(11-20) MoN2Ru surface (No. 194), 7.2 Å thick by GGA-PBE -> calculated VBM–CBM gap 0.00 eV